First-principles data

| Crystal | Symmetry | System | Functional | S vacancy formation energy with RPA correction [eV] |
|---|---|---|---|---|
| Rb<sub>2</sub>Pd<sub>3</sub>S<sub>4</sub> | Fmmm | neutral S-site vacancy | r2SCAN with the RPA's correction | 2.33 |